{"compound": "orthorhombic ZrIr₆Ga₅", "space_group": "Cmmm, orthorhombic", "method": "DFT (r2SCAN)", "CIELAB lightness L*": 75, "colour parameter a*": 2, "CIE 1976 b* coordinate": 3, "CIELAB chroma C*": 3}
{"compound": "tetragonal La₂CoGa₁₀", "space_group": "I4/mmm, tetragonal", "method": "DFT (r2SCAN)", "CIELAB lightness L*": 83, "colour parameter a*": 0.00, "CIE 1976 b* coordinate": 6, "CIELAB chroma C*": 6}
{"compound": "tetragonal BaSr₂RhIn", "space_group": "P4/mmm, tetragonal", "method": "DFT (r2SCAN)", "CIELAB lightness L*": 71, "colour parameter a*": 1, "CIE 1976 b* coordinate": 6, "CIELAB chroma C*": 6}
{"compound": "Ti2NbPd8", "space_group": "C2/m", "method": "DFT (r2SCAN)", "CIELAB lightness L*": 80, "colour parameter a*": 1, "CIE 1976 b* coordinate": 0.00, "CIELAB chroma C*": 1}
{"compound": "hexagonal Ti₃Rh₂Pd₃", "space_group": "P-62m, hexagonal", "method": "DFT (r2SCAN)", "CIELAB lightness L*": 76, "colour parameter a*": 2, "CIE 1976 b* coordinate": -2, "CIELAB chroma C*": 3}
{"compound": "tetragonal RuIrPdPt", "space_group": "P4mm, tetragonal", "method": "DFT (r2SCAN)", "CIELAB lightness L*": 91, "colour parameter a*": 1, "CIE 1976 b* coordinate": 3, "CIELAB chroma C*": 3}
{"compound": "Ni3Ir", "space_group": "Pmm2", "method": "DFT (r2SCAN)", "CIELAB lightness L*": 87, "colour parameter a*": 0.00, "CIE 1976 b* coordinate": 1, "CIELAB chroma C*": 1}
{"compound": "cubic Li₂AgIn", "space_group": "F-43m, cubic", "method": "DFT (r2SCAN)", "CIELAB lightness L*": 95, "colour parameter a*": -8, "CIE 1976 b* coordinate": 25, "CIELAB chroma C*": 26}
{"compound": "orthorhombic CaCu₃Ge", "space_group": "Cmcm, orthorhombic", "method": "DFT (r2SCAN)", "CIELAB lightness L*": 84, "colour parameter a*": 0.00, "CIE 1976 b* coordinate": 6, "CIELAB chroma C*": 6}
{"compound": "tetragonal YPdIn₆", "space_group": "P4/mmm, tetragonal", "method": "DFT (r2SCAN)", "CIELAB lightness L*": 86, "colour parameter a*": 0.00, "CIE 1976 b* coordinate": -2, "CIELAB chroma C*": 2}
{"compound": "hexagonal MoRhP₂", "space_group": "P6₃/mmc, hexagonal", "method": "DFT (r2SCAN)", "CIELAB lightness L*": 77, "colour parameter a*": -2, "CIE 1976 b* coordinate": 0.00, "CIELAB chroma C*": 2}
{"compound": "monoclinic La₄SiSe₂S", "space_group": "P2/m, monoclinic", "method": "r²SCAN+rVV10", "CIELAB lightness L*": 58, "colour parameter a*": 3, "CIE 1976 b* coordinate": 1, "CIELAB chroma C*": 3}
{"compound": "tetragonal Ca₂Ni₃GaSi₄", "space_group": "P-4m2, tetragonal", "method": "DFT (r2SCAN)", "CIELAB lightness L*": 72, "colour parameter a*": 2, "CIE 1976 b* coordinate": 2, "CIELAB chroma C*": 3}
{"compound": "monoclinic Ta₂NbC₂", "space_group": "C2/c, monoclinic", "method": "DFT (r2SCAN)", "CIELAB lightness L*": 77, "colour parameter a*": 0.00, "CIE 1976 b* coordinate": 2, "CIELAB chroma C*": 2}
{"compound": "orthorhombic Y₆Rh₅Ir", "space_group": "Cmmm, orthorhombic", "method": "DFT (r2SCAN)", "CIELAB lightness L*": 73, "colour parameter a*": 6, "CIE 1976 b* coordinate": 17, "CIELAB chroma C*": 18}
{"compound": "cubic Mn₂PdS₄", "space_group": "Fd-3m, cubic", "method": "DFT (r2SCAN)", "CIELAB lightness L*": 68, "colour parameter a*": 10, "CIE 1976 b* coordinate": -3, "CIELAB chroma C*": 10}
{"compound": "orthorhombic Ca₃RhAg₂", "space_group": "Cmmm, orthorhombic", "method": "DFT (r2SCAN)", "CIELAB lightness L*": 85, "colour parameter a*": 0.00, "CIE 1976 b* coordinate": 7, "CIELAB chroma C*": 7}
{"compound": "tetragonal CaZrPd₂", "space_group": "P4/mmm, tetragonal", "method": "DFT (r2SCAN)", "CIELAB lightness L*": 76, "colour parameter a*": 1, "CIE 1976 b* coordinate": 8, "CIELAB chroma C*": 8}
{"compound": "tetragonal Sc₅IrZn₄", "space_group": "P4/mmm, tetragonal", "method": "DFT (r2SCAN)", "CIELAB lightness L*": 74, "colour parameter a*": 1, "CIE 1976 b* coordinate": 4, "CIELAB chroma C*": 4}
{"compound": "hexagonal Sr₂AgAuSb₂", "space_group": "P-6m2, hexagonal", "method": "r²SCAN+rVV10", "CIELAB lightness L*": 78, "colour parameter a*": -4, "CIE 1976 b* coordinate": 2, "CIELAB chroma C*": 4}
{"compound": "SrCaPd4Sn2", "space_group": "P-6m2", "method": "DFT (r2SCAN)", "CIELAB lightness L*": 74, "colour parameter a*": 1, "CIE 1976 b* coordinate": 15, "CIELAB chroma C*": 15}
{"compound": "Ca2CrH6", "space_group": "Fm-3m", "method": "DFT (r2SCAN)", "CIELAB lightness L*": 45, "colour parameter a*": 1, "CIE 1976 b* coordinate": -4, "CIELAB chroma C*": 4}
{"compound": "orthorhombic Ca₂YMg₂", "space_group": "Cmmm, orthorhombic", "method": "DFT (r2SCAN)", "CIELAB lightness L*": 80, "colour parameter a*": 2, "CIE 1976 b* coordinate": 10, "CIELAB chroma C*": 10}
{"compound": "monoclinic LaRhPdSn₂", "space_group": "P2₁/m, monoclinic", "method": "DFT (r2SCAN)", "CIELAB lightness L*": 73, "colour parameter a*": -1, "CIE 1976 b* coordinate": 8, "CIELAB chroma C*": 8}